| compound | symmetry | system | functional | remark | result |
|---|---|---|---|---|---|
| aqueous Hf(OH)3-OHf(OH)3 + HF reaction (Hf–O cleavage, HfO2 cluster model) | - | 1 further explicit water, etchant at 1 mol/L, a path on which the metal first binds the new group | LC-ωPBE-D3(BJ)/SMD//B3LYP-D4 | this method missed its lab check; the metal has fewer neighbors than in many solids, so may react far more easily than its film; the metal may hold too few waters; ωB97M-V's barriers on metals are below measured ones; forms with a further bridge, which can be much lower, were left out | Gibbs energy barrier at 25 °C (largest rise from the reactants or any minimum reached first) 66.7 kJ/mol; log10 of the Eyring rate per bond in s⁻¹ (25 °C, 1 mol/L of etchant) 1.1 |
| In dangling bond with two P and one O back bonds near the interface between HfO2 and In-terminated InP(001) | - | 1.0 Å into the InP from interface 2, the lower cation-terminated (001) face of InP against HfO2, Fermi level at the VBM of InP, against H2 molecules | HISS | one site in one model; the carrier is trapped on other atoms nearby; not checked against measurements | formation energy from the H-passivated site (charge -1) 2.15 eV |
| zincblende BN | - | (C_{N} + C_{B}) complex, charge 0, C3v symmetry, atom: one of the defect's two C, with 1 C and 3 B as neighbours | DFT (r2SCAN) | - | on-site force constant (stiffest axis, with all other atoms held) 45.0 eV/Å²; on-site force constant (middle axis, with all other atoms held) 44.7 eV/Å²; on-site force constant (softest axis, with all other atoms held) 44.6 eV/Å² |
| InGaZnO4 | P2/m | (W_{In} + Mg_{Zn}) complex, Ga and Zn ordered in rows, charge +2, spin 1/2, on the In site with 6 O at a mean 2.19 Å, about C1 symmetry, nucleus: W with 6 O at 1.92 to 2.04 Å, part of the defect and with the most spin | PBEsol on HSE06 geometries | sensitive to the k-mesh | net spin on the atom (in its Voronoi cell) 0.650 electrons |
| SiF3CH3 + Al(CH3)3 → SiF2(CH3)2 + Al(CH3)2F (gas-phase ligand exchange) | - | - | PBE0-D3(BJ)//ωB97X-D3(BJ) | not checked against measurements | activation enthalpy at 298 K (from separated reactants, singlet path) 43.5 kJ/mol |
| Si-I | - | (N_{Si} + B_{Si}) complex, net spin 0 μB at charge 0 and 1 μB at charge -1 | HISS | from an extrapolated curve; such barriers missed their lab check, and real ones can be far lower | classical capture barrier from the configuration-coordinate curves (hole capture at charge -1) 2.26 eV |
| NiSi(010) slab with one Sb atom substituted at the Si site 1.6 Å below its Ni/Si-terminated surface | - | axes b < a < c | rev-vdW-DF2 | this method missed its lab check on pure metals; metastable, as a structure with a displaced host atom lies lower | substitution energy (Sb taken from gaseous SbH3 minus 3/2 H2, Si returned to solid Si) -0.04 eV; segregation energy (from the like site 5.0 Å deep, negative if this site is favored) -0.11 eV |
| zinc-blende ZnS | F-43m | interstitial O | DD-RSH-CAM | a lower state may be missing; this method missed its lab check | highest stable charge 1 e; lowest stable charge -2 e |
| SnS-type monolayer Sn2STe with Sn and S in the upper half and Sn and Te in the lower half | - | lowest form kept from a search in a 2×2 cell, on the polar form's lattice, space group Cmm2 | r2SCAN+rVV10 | not checked against measurements; only roughly relaxed, and may have returned to the polar or another known form | magnitude of the electrostatic potential step across it 0.01 V; thickness between its outer atomic planes 2.85 Å |
| amorphous In-Zn oxide (In:Zn = 2:1) | - | Zn atom (bonded to 3 O and 1 H; to 4 O without the defect; 1.62 Å from the defect) at an O vacancy holding two H (charge 0; as two H on metals; the missing O was bonded to 1 In and 2 Zn; nearest metals Zn at 2.0 Å, In at 2.1 Å, Zn at 2.3 Å, In at 3.4 Å and In at 3.4 Å) | LAK on r2SCAN geometries | such values missed their lab check; a learned potential made the glass | quadrupole coupling C_Q of ⁶⁷Zn 25.2 MHz |
| BH3 adsorbed on Mo(110) precovered with 2.3 (Cp) per nm² | - | 1.75 nm² cell | optB88-vdW//rev-vdW-DF2 | the same calculation in rev-vdW-DF2 missed its lab check on clean surfaces | adsorption energy (negative if bound) -3.03 eV |
| pristine monoclinic ZrO2(-111) | - | recoil ejection of O from the surface, kick 50° from the outward normal at a random open azimuth to the O atom, which has 2 O-Zr bonds to the surface and is outermost, 1.33 nm² cell at 0 K | r2SCAN molecular dynamics | not checked against measurements | outward kinetic energy left to the O once it has escaped (estimated after a recoil of 16.78 eV) 0.17 eV; outward kinetic energy left to the O once it has escaped (estimated after a recoil of 18.59 eV) 0.91 eV; outward kinetic energy left to the O once it has escaped (estimated after a recoil of 20.99 eV) 1.89 eV |
| an adlayer of acac on Ir(100) | - | 1.86 nm² cell, acac: acetylacetonate | rev-vdW-DF2 | not checked against measurements; a forced packing, past saturation | mean formation energy per adsorbate (5.4 per nm², against CH4(g), H2O(g) and H2(g)) 5.52 eV |
| the reaction WOCl4* → WCl4* + O* on Si-terminated tetragonal WSi2(112) precovered with 5.6 I per nm² | - | 1.24 nm² cell | RPBE//rev-vdW-DF2 | the layer has a lower arrangement that the search missed; the barrier may be too high, as the path starts above the reactants' lowest state; the surface itself rearranges; the layer rearranges into a higher form than its reference, and a lower one may exist; may include a further rebuilding of the surface; the clean surface was searched harder than the layer; it binds differently on the clean surface | energy of the transition state less that on the clean surface, both relative to the gas 1.80 eV |
| the aqueous conversion of [Ta(C2H2O3)(OH)4]⁻ (distorted octahedral, singlet, ligand bound by 1 alcohol O and 1 carboxyl O) to [TaO(C2H2O3)(OH)2]⁻ (square pyramidal, singlet, ligand bound by 1 alcohol O and 1 carboxyl O) | - | balanced by liquid water; ligand, in any protonation state: glycolate | r2SCAN-D4/SMD//B3LYP-D4 with no outer waters | not checked against measurements | standard Gibbs energy change at 25 °C 12.2 kJ/mol |
| hydroxylated α-Al2O3(0001), with 15.3 bridging OH per nm² | - | reaction O-H* + O-Al(NMe2)2* → (O)2Al(NMe2)* + HNMe2 (later ligand exchange; following O-H* + Al(NMe2)3 → O-Al(NMe2)2* + HNMe2; the grafted Al is bonded to one O and one OH of the surface), 1.37 nm² cell | r2SCAN+rVV10 | - | zero-point correction to the activation barrier (from the start of the path) 0.01 eV; zero-point correction to the reaction energy (to the separated products) 0.00 eV |